Calculated properties

According to PET-OMAD-S (machine-learned potential), orthorhombic Sr3Zn4 intermetallic (Immm) has a bulk modulus of 27 GPa.